DFT results

Q: What does r2SCAN+rVV10 give for the reaction O-AlEt2* + H2 → O-AlHEt* + C2H6 (co-reactant's ligand exchange; following O-H* + AlEt3 → O-AlEt2* + C2H6; the grafted Al is bonded to one O and one OH of the surface) on (101) face of α-cristobalite (SiO2) bearing 4.9 single silanols (≡Si–OH) per square nanometre (simulation cell of area 1.63 nm²)?
A: The calculated E_LUMO − E_HOMO of the thin slab before the step (surface states counted) is 4.27 eV, the calculated thin-slab band gap with surface states for the activated complex is 4.72 eV and the calculated thin-slab Eg including surface states after reaction and desorption of any gaseous byproduct is 4.74 eV.

Q: What does HSE06-D3(BJ)//r2SCAN+rVV10 give for the etch step (*N)Si(OH)3 + H2O(g) → *NH + Si(OH)4(g) (H2O breaking the last Si-N back bond; once the site has reacted with 2 H2O) on a-Si3N4 with 4.3 NH2/nm² and 4.3 NH/nm² (Si center with bond distances of 1.63, 1.64 and 1.64 Å to O and 1.71 Å to N before reaction, 1.71 Å bond cleaved, 1.16 nm² simulation cell) (remark: one patch of a glass that a learned potential made; one site of one small amorphous model; the surface is metastable, as it has a lower form)?
A: The calculated thin-slab energy gap before the reaction step, taking surface states into account is 4.67 eV, the highest occupied level of the slab relative to the vacuum level before reaction is -5.70 eV and the slab conduction band minimum (CBM) including surface states, relative to vacuum, before reaction is -1.03 eV.

Q: What does HSE06-D3(BJ)//r2SCAN+rVV10 give for the etch step (*Si)SiF3 + F2(g) → *SiF + SiF4(g) (F2 breaking the last Si-Si back bond; once the site has reacted with 2 F2) on Si(110) surface with each topmost Si atom bonded to one F atom (in-plane cell area of 1.25 nm²) (remark: its k-points omit Γ, so the gap may be too wide)?
A: The calculated thin-slab energy gap before the reaction step, taking surface states into account is 2.46 eV, the highest occupied level of the slab relative to the vacuum level before reaction is -7.42 eV and the slab conduction band minimum (CBM) including surface states, relative to vacuum, before reaction is -4.96 eV.